{"compound": "chd adsorbed on Al-terminated RuAl(100)", "system": "chd: 1,3-cyclohexadiene", "method": "RPBE//rev-vdW-DF2", "remark": "the same calculation in rev-vdW-DF2 missed its lab check", "adsorption energy (negative if bound) [eV]": -0.72, "formation energy (against CH4(g) and H2(g)) [eV]": 6.54}
{"compound": "zinc-blende GaAs", "space_group": "F-43m, no. 216", "system": "W interstitial, neutral", "method": "PBEsol (partly with r2SCAN force constants) + T-matrix", "remark": "not checked against measurements; from a small supercell, whose images affect the defect strongly; the force constants are rough", "resonant phonon-scattering frequency [THz]": 1.5}
{"compound": "amorphous InGaZnO_x (In/Ga/Zn molar ratio 1/2/1)", "system": "O atom (bonded to 1 In and 2 Ga at 1.85 to 2.23 Å) (the higher in coupling of 2 such), defect-free, quenched sample 1", "method": "r2SCAN", "remark": "such values missed their lab check; a learned potential made the glass", "quadrupole coupling C_Q of ¹⁷O [MHz]": 4.82, "field-gradient asymmetry η": 0.44}
{"compound": "amorphous InGaZnO_x (In/Ga/Zn molar ratio 1/3/6)", "system": "O atom (bonded to 4 Zn; 2.90 Å from the defect) at an O vacancy (charge 0; the missing O was bonded to 2 Ga and 1 Zn; nearest metals Ga at 1.3 Å, Ga at 1.3 Å, Zn at 3.0 Å, Zn at 3.0 Å and Zn at 3.5 Å)", "method": "r2SCAN", "remark": "not checked against measurements; a learned potential made the glass; includes a lasting rearrangement of the glass; with the core hole its sign may differ", "initial-state O 1s binding-energy shift (relative to its element's mean in the defect-free film) [eV]": -0.23, "initial-state O 1s binding-energy shift (relative to the same atom without the defect) [eV]": -0.19}
{"compound": "ZrC", "space_group": "Fm-3m", "system": "coherent twin boundary through the anions on (111)", "method": "PBEsol on r2SCAN geometries", "remark": "not checked against measurements", "fault energy [mJ/m²]": 1966}
{"compound": "initially bare InP(110), after adsorbing 2.7 Cl per nm²", "system": "1.47 nm² cell", "method": "r2SCAN+rVV10", "remark": "a rebuilt layer, which a real surface needn't reach; from a provisional projection", "mean Cl-In ICOHP (added Cl bonded to 1 In) [eV]": -5.42, "mean Cl-In bond order ICOBI (added Cl bonded to 1 In)": 0.81}
{"compound": "dissociative attachment of a free electron to CHF2O (gas phase, products CHF2⁻ and O)", "system": "parent molecule: difluoromethoxy radical", "method": "B2GP-PLYP-D3(BJ)//ωB97X-D3(BJ)", "remark": "not checked against measurements", "thermochemical threshold energy at 0 K [eV]": 3.51}
{"compound": "bixbyite In2O3", "space_group": "Ia-3, no. 206", "system": "Mg atom occupying an In lattice site, charge 0, spin 1/2, on the In site with 6 O at a mean 2.19 Å, about C2 symmetry, nucleus: Mg with 6 O at 2.09 to 2.17 Å, part of the defect, 2.09 Å from the atom with the most spin", "method": "HSE06", "remark": "a lower, rearranged state exists", "net spin on the atom (in its Voronoi cell) [electrons]": -0.009, "net s spin on the atom (in its PAW sphere) [electrons]": -0.002, "net p spin on the atom (in its PAW sphere) [electrons]": -0.002}
{"compound": "amorphous Al2O3 with 7.2 OH per nm²", "system": "surface O atom (bonded to H and 2 Al; donating an H bond to O; 2.6 Å below the adsorbate-free surface's top heavy atom) beside intact adsorbed SiMeCl3, coverage 0.90 per nm²", "method": "PBEsol ΔSCF on r2SCAN+rVV10 geometries", "remark": "its lab check passed, but had no case like this; one small patch, and a learned potential made the glass; the surface is metastable, as it has a lower form; at best metastable, as a reacted form is lower; a bond of the surface opens", "core-level O 1s binding energy (from the vacuum level of the adsorbate-free surface, calibrated to one measured line) [eV]": 537.70, "core-level O 1s binding-energy shift (relative to the substrate's own line) [eV]": 1.66}
{"compound": "gas-phase oxidative-addition pathway from Co(CO)2(NO) + CH3CH2I to Co(C2H5)I(CO)2(NO)", "method": "ωB97M-V//ωB97X-D3(BJ)", "remark": "this method missed its lab check on activation energies; spin-contaminated; backside and radical paths weren't searched", "activation enthalpy at 298 K (from separated reactants, singlet path) [kJ/mol]": 72.1}
{"compound": "Ru(Me-amd)2(CO)2/H2 thermal ALD process for Ru on Ru(0001)", "system": "doses: 10 Pa for 2 s then 100 Pa for 10 s, with 5 s purges, Me-amd: N,N'-dimethylacetamidinate", "method": "a mean-field microkinetic model on r2SCAN+rVV10//rev-vdW-DF2 (worse than guessing on published processes)", "remark": "this model missed its lab check; the model has no sink for the precursor's carbon, so any that stays limits growth; no growth of Ru, with solid C favoured; that may be false, as this functional puts deposition too far uphill", "net Ru growth per cycle (100 °C) [atoms/nm²]": 0.00}
{"compound": "substitutional O2 on the Se site in freestanding single-layer 1T-ZrSe2", "method": "dielectric-dependent range-separated hybrid r2SCAN", "remark": "depends on the cell's size; the same atoms are lower as another defect; one charge is never the lowest in HSE06 (negative U); such values missed their lab check", "transition level above valence band (0/-1) [eV]": 1.15, "transition level below conduction band (0/-1) [eV]": 0.67, "transition level relative to the vacuum level (0/-1) [eV]": -5.34}
{"compound": "gas-phase dissociative ionization e⁻ + GeMeI2 → GeI2 + CH3⁺ + 2 e⁻", "method": "ωB97M-V//ωB97X-D3(BJ)", "remark": "not checked against measurements", "thermochemical threshold energy at 0 K [eV]": 11.16}
{"compound": "the reaction CH3CH2CHC* → CH3CHCHC* + H* on Si-terminated Mo3Si(110)", "method": "harmonic transition-state theory on optB88-vdW//rev-vdW-DF2", "remark": "the same calculation in rev-vdW-DF2 missed its lab check on barriers", "log10 of the forward rate constant in s⁻¹ (200 °C)": 2.0, "log10 of the forward rate constant in s⁻¹ (300 °C)": 3.9, "log10 of the forward rate constant in s⁻¹ (400 °C)": 5.2, "log10 of the backward rate constant in s⁻¹ (300 °C, per site at unit coverages)": 6.5}
{"compound": "gaseous AlEt2Cl", "system": "name: chlorodiethylaluminium", "method": "binary-encounter-Bethe (BEB) theory on Hartree-Fock orbitals with an ωB97M-V threshold", "remark": "not checked against measurements", "total electron-impact ionization cross section at 70 eV [Å²]": 17.2, "total electron-impact ionization cross section at 100 eV [Å²]": 16.5, "total electron-impact ionization cross section at 200 eV [Å²]": 12.8, "total electron-impact ionization cross section at 500 eV [Å²]": 7.36, "total electron-impact ionization cross section at 1000 eV [Å²]": 4.42}
{"compound": "a free-standing (101) film of 8 cation layers cut from polar orthorhombic (Pca21) HfO2", "system": "polar axis c, with 1 × (F⁻ added on the positive face and O replaced by F on the negative face) per 36 Å² cell", "method": "r2SCAN+rVV10", "remark": "not checked against measurements", "mean cation Bader charge in cation layer 7 (counted from the polarization's positive face) [e]": 2.66, "mean cation Bader charge in cation layer 8 (counted from the polarization's positive face) [e]": 2.62}
{"compound": "ZrO2:Nd (6.25 cat%) in the monoclinic P21/c phase with compensating V_O on 1.56% of sites", "system": "stress-free, one quasi-random Zr30Nd2O63 cell", "method": "HSE06", "remark": "not checked against measurements; 4f levels left out", "computed band gap (counting any defect levels) [eV]": 5.0}
{"compound": "amorphous InGaZnO_x (In/Ga/Zn molar ratio 5/1/3)", "system": "O atom (bonded to 2 In, 1 Ga and 1 Zn; 3.07 Å from the defect) at an O vacancy holding one H (charge -1; as H on metal; the missing O was bonded to 2 In, 1 Ga and 1 Zn; nearest metals In at 1.8 Å, In at 1.9 Å, In at 2.7 Å, In at 3.3 Å and Ga at 3.6 Å)", "method": "HSE06 on r2SCAN geometries", "remark": "such values missed their lab check; a learned potential made the glass; it may ionize in a larger cell; metals trap two of the electrons, and in HSE06 such forms are almost never as stable as charge +1", "quadrupole coupling C_Q of ¹⁷O [MHz]": -3.68}
{"compound": "SiO2 (amorphous, 4.1 surface OH per nm²)", "system": "C atom (in a molecule with no bond to the surface; bonded to 2 H, C and Si) of intact adsorbed (3-aminopropyl)triethoxysilane, coverage 0.69 per nm²", "method": "r2SCAN ΔSCF on r2SCAN+rVV10 geometries", "remark": "its lab check passed, but had no case like this; one small patch, and a learned potential made the glass; the surface is metastable, as it has a lower form", "core-level C 1s binding energy (from the vacuum level of the adsorbate-free surface, calibrated to one measured line) [eV]": 290.06}
{"compound": "N1 Nb2", "space_group": "P-31m, no. 162", "system": "bound H–vacancy pair, with the vacancy on the Nb site,", "method": "PBEsol on rescaled r2SCAN geometries", "remark": "not checked against measurements", "log10 of the vacancies per host atom needed to trap half of the H (100 °C)": -4.4, "log10 of the vacancies per host atom needed to trap half of the H (400 °C)": -2.6, "log10 of the vacancies per host atom needed to trap half of the H (800 °C)": -1.7}
{"compound": "dual cation-doped m-Hf0.5Zr0.5O2 (P21/c) with La on 6.25% and Al on 6.25% of cation sites and charge-compensating vacancies on 3.12% of O sites", "system": "stress-free, one quasi-random Hf14Zr14La2Al2O62 cell", "method": "r2SCAN+rVV10", "effective coordination number of La": 6.9, "mean bond length of La [Å]": 2.401, "effective coordination number of Hf": 6.5, "mean bond length of Hf [Å]": 2.119, "effective coordination number of Zr": 6.5, "mean bond length of Zr [Å]": 2.139}
{"compound": "amorphous indium-gallium oxide (2:1 In:Ga)", "system": "O atom (bonded to 3 In and 1 Ga; 3.27 Å from the defect) at interstitial H (charge -1; as H on metal; nearest metals In at 1.8 Å, In at 2.2 Å, Ga at 2.3 Å, In at 2.6 Å and Ga at 3.5 Å)", "method": "r2SCAN", "remark": "not checked against measurements; a learned potential made the glass; usually not the lowest form at this charge; without the cell's charged background, about 0.2 eV higher per unit of positive charge; with the core hole its sign may differ", "initial-state O 1s binding-energy shift (relative to its element's mean in the defect-free film) [eV]": 0.55, "initial-state O 1s binding-energy shift (relative to the same atom without the defect) [eV]": -0.08}
{"compound": "pristine rutile TiO2(110)", "system": "reaction Ti(CH3COO)2* + CH3COOH(g) → Ti(CH3COO)3* + H* (on O) at a top Ti atom (originally bonded to 5 O), 1.15 nm² cell", "method": "rev-vdW-DF2//r2SCAN+rVV10", "remark": "not checked against measurements; a state may be metastable; sensitive to the slab's thickness", "reaction energy of the ligand's uptake [eV]": -0.60}
{"compound": "the first intermediate in the aqueous cleavage of the Si-O bond of Si(OSiH3)2F-OSiH3 (a cluster model of SiO2) by water (helped by H2PO4⁻)", "system": "3 further explicit waters, etchant at 1 mol/L, associative path; at this point: adduct", "method": "B3LYP-D4/C-PCM", "Si-O distance (bond to the leaving group) [Å]": 1.670}